Computed values

At the DFT-r2SCAN level, the (110) surface of Ti3Nb2Ru5 (P4/mmm) (6.5 Å film) (remark: doubtful) shows a density of states within about 0.2 eV of the Fermi energy of 0.671 states/eV per atom. At the optPBE-vdW level, the (101) face of tetragonal Pt-Ag-Cu compound Pt4AgCu5 (P4/mmm) (10.8 Å thick film) shows a density of states within about 0.2 eV of the Fermi energy of 0.716 states/eV per atom. At the DFT-r2SCAN level, NdCu2In (Fm-3m) shows a density of states within about 0.2 eV of the Fermi energy of 2.060 states/eV per atom, a Fermi-surface average of vF of 1.424 10⁵ m/s, a DOS spin polarization near EF of 68.79 % and a highest spin magnetic moment among all atomic sites of 2.978 μB. At the r2SCAN+SOC level, tetragonal W-Ru-Al compound WRu5Al4 (P4/mmm) shows a density of states within about 0.2 eV of the Fermi energy of 0.701 states/eV per atom. According to r2SCAN+SOC, the (010) face of orthorhombic BaAg2AlSe4 (barium silver aluminum selenide) (I222) (10.7 Å thick film) has a density of states within about 0.2 eV of the Fermi energy of 0.420 states/eV per atom. According to HSE12s, the (0001) surface of La2Pd6B (P-3m1) (5.3 Å film) has a density of states within about 0.2 eV of the Fermi energy of 0.316 states/eV per atom. At the DFT-HSE06 level, tetragonal Ti4NbCN4 (I4/mmm) shows a density of states within about 0.2 eV of the Fermi energy of 0.328 states/eV per atom. According to N12, the (100) face of tetragonal Sr2TaO4 (strontium tantalum oxide) (I4/mmm) (10.0 Å thick film) has a density of states within about 0.2 eV of the Fermi energy of 0.383 states/eV per atom. At the DFT-r2SCAN level, the (100) surface of ErIr2Si2 (I4/mmm) (4.0 Å film) (remark: doubtful) shows a density of states within about 0.2 eV of the Fermi energy of 1.345 states/eV per atom. According to DFT-r2SCAN, orthorhombic Rb2TiF5 (rubidium titanium fluoride) (Immm) (remark: doubtful: the run may have ended in a false, metastable or unconverged electronic or spin state) has a density of states within about 0.2 eV of the Fermi energy of 0.342 states/eV per atom and a DOS spin polarization near EF of 100 %. At the DFT-HSE06 level, a (100) film of Au4Cu5Zn (about 13 Å thick (on the ordered crystal's own axes), with Pt for the outermost Au) shows a density of states within about 0.2 eV of the Fermi energy of 0.241 states/eV per atom. At the DFT-r2SCAN level, the (101) face of tetragonal Fe-Co-Ni compound Fe5CoNi4 (P4/m) (8.9 Å thick film) shows a density of states within about 0.2 eV of the Fermi energy of 0.704 states/eV per atom, a DOS spin polarization near EF of -59.20 % and a highest spin magnetic moment among all atomic sites of 3.211 μB.